We ran PBE+D3(BJ) on t-selenium (+1% biaxial strain in the (0001) plane) and found that its lowest q = 0 optical phonon frequency ν$_{opt}$ (minus sign if imaginary) is 122.6 1/cm. We ran PET-MAD-S 1.6 (machine-learned potential) on ordered Ge$_{1.5}$Si$_{1.5}$N$_{4}$ in No. 146 and found that its lowest q = 0 optical phonon frequency ν$_{opt}$ (minus sign if imaginary) is 177.1 1/cm. When a sheet of WMoS2Se2 is calculated with PBE, the lowest q = 0 optical phonon frequency ν$_{opt}$ (minus sign if imaginary) is 113.6 1/cm. We ran WC on Sr$_{2}$PdO$_{3}$ in No. 71 (+2% uniaxial strain along [001], other dimensions held) and found that its lowest q = 0 optical phonon frequency ν$_{opt}$ (minus sign if imaginary) is -163.1 1/cm. When CdSnO$_{3}$ (cadmium metastannate) in No. 155 (-1.5% biaxial strain in the (0001) plane) is calculated with r2SCAN, the lowest q = 0 optical phonon frequency ν$_{opt}$ (minus sign if imaginary) is 85.76 1/cm. When diamond (carbon) (+3.6% biaxial strain in the (001) plane) is calculated with PBEsol, the lowest q = 0 optical phonon frequency ν$_{opt}$ (minus sign if imaginary) is 1218 1/cm. We ran MACE-MPA-0 (machine-learned potential) on Na$_{2}$TaNbO$_{6}$ in No. 148 and found that its lowest q = 0 optical phonon frequency ν$_{opt}$ (minus sign if imaginary) is -121.3 1/cm. We ran PBEsol on Sc2Te3 in C2/c (+3% biaxial strain in the (001) plane) and found that its lowest q = 0 optical phonon frequency ν$_{opt}$ (minus sign if imaginary) is 62.61 1/cm. When a sheet of WSe2 is calculated with r2SCAN, the lowest q = 0 optical phonon frequency ν$_{opt}$ (minus sign if imaginary) is 173.4 1/cm. When Cs$_{4}$PCl in No. 187 is calculated with PBE, the lowest q = 0 optical phonon frequency ν$_{opt}$ (minus sign if imaginary) is -32.42 1/cm. We ran MACE-MPA-0 (machine-learned potential) on KLaV2O6 in P4/mmm and found that its lowest q = 0 optical phonon frequency ν$_{opt}$ (minus sign if imaginary) is -186.9 1/cm. When ZnSiN$_{2}$ (zinc silicon nitride) in No. 160 is calculated with PBE, the lowest q = 0 optical phonon frequency ν$_{opt}$ (minus sign if imaginary) is 182.1 1/cm. We ran PBEsol on LaYAl$_{2}$O$_{6}$ in No. 155 (-2.4% biaxial strain in the (0001) plane) and found that its lowest q = 0 optical phonon frequency ν$_{opt}$ (minus sign if imaginary) is -117.0 1/cm, its one-third of the trace of the high-frequency dielectric tensor is 4.528, its static refractive index n(0) averaged over directions is 2.128 and its optical birefringence (extraordinary minus ordinary) is -0.025. We ran PET-MAD-S 1.6 (machine-learned potential) on rock-salt scandium nitride in No. 225 (+2.4% biaxial strain in the (001) plane) and found that its lowest q = 0 optical phonon frequency ν$_{opt}$ (minus sign if imaginary) is 293.4 1/cm. We ran PET-OMat-S (machine-learned potential) on GeAs$_{2}$S$_{2}$Te$_{2}$ in No. 44 and found that its lowest q = 0 optical phonon frequency ν$_{opt}$ (minus sign if imaginary) is -163.3 1/cm. When Na$_{2}$LiScF$_{6}$ in No. 225 is calculated with PBEsol, the lowest q = 0 optical phonon frequency ν$_{opt}$ (minus sign if imaginary) is -124.2 1/cm.